RPBE predicts that Co substituting for W at the coincidence interface of tetragonal WSi₂(110) with Ti-terminated TiN(111) (one solute atom per 0.71 nm², with TiN strained 1.2% and 0.4% to fit a 4:9 surface-cell match at 0.2° rotation) (remark: the same calculation in r2SCAN missed its lab check; an idealized interface, with no sites tried inside the TiN; the conductor would break within itself first) has an effect of solute on work of separation, per solute atom, Rice-Wang (positive = cohesion-enhancing, negative = embrittling), WSi₂-side fracture surface carrying the solute of -0.56 eV.
RPBE gives fcc Ag Σ11 (113)[1-10] symmetric tilt grain boundary containing P solute (one segregated atom for every 0.70 nm² of boundary) (remark: only its sign in r2SCAN was checked against measurements) a Rice-Wang change in work of separation per solute atom, solute at its most stable site on either fracture surface (negative if embrittling) of -0.55 eV.